DFT results

trigonal Ga$_3$PAsSb (P3m1), neutral antisite gallium on the arsenic sublattice, 24-site supercell by revPBE -> density of states within about 0.4 eV of the Fermi level 0.205 states/eV per atom
rhombohedral CaMgGe$_2$Si$_2$ (R3m), neutral antisite germanium on the silicon sublattice (site 1 of 2), 24-site supercell by RPBE -> density of states within about 0.4 eV of the Fermi level 0.203 states/eV per atom
fluorite-type CoSi2 (Fm-3m), Ge substituting for Si, 6.25% Ge by revPBE -> density of states within about 0.4 eV of the Fermi level 0.356 states/eV per atom
NiAs-type chromium(II) telluride (11$\bar{2}$0) surface, 10.1 Å thin film by DFT-PBEsol -> density of states within about 0.4 eV of the Fermi level 0.638 states/eV per atom, spin polarisation near the Fermi level 30.54 %, largest spin moment on one atom 3.292 μB
Cr3Ga (Pm-3n), V substituting for Cr, 1 in 24 by DFT-PBEsol -> density of states within about 0.4 eV of the Fermi level 0.640 states/eV per atom
tetragonal ordered Hf$_{0.5}$Ti$_{0.5}$C (P4/mmm), tungsten on the titanium site, 1 in every 8 substituted by AM05 -> density of states within about 0.4 eV of the Fermi level 0.203 states/eV per atom
monoclinic LiNb$_2$O$_5$ (P2/m) by BLYP -> density of states within about 0.4 eV of the Fermi level 0.191 states/eV per atom
NiAs-type MnSb (P63/mmc) by DFT-PBEsol -> density of states within about 0.4 eV of the Fermi level 0.684 states/eV per atom, spin polarisation near the Fermi level -17.00 %, largest spin moment on one atom 3.183 μB; vs measured: ordered moment 3.3 μB (powder, for Mn, 293 K, form factor extrapolated to H = 0, neutron diffraction)
TiTa2Nb2N5 (C2/m) by LDA+U -> density of states within about 0.4 eV of the Fermi level 0.355 states/eV per atom
trigonal Si$_2$CGe (P3m1) by DFT-PBEsol -> density of states within about 0.4 eV of the Fermi level 0.165 states/eV per atom
orthorhombic HfTa$_2$NbC$_4$ (Cmmm), zirconium on the tantalum site, 12.5% Zr doping by BLYP -> density of states within about 0.4 eV of the Fermi level 0.312 states/eV per atom
cubic VN (vanadium(III) nitride) (Fm$\bar{3}$m) by DFT (LDA) -> density of states within about 0.4 eV of the Fermi level 0.773 states/eV per atom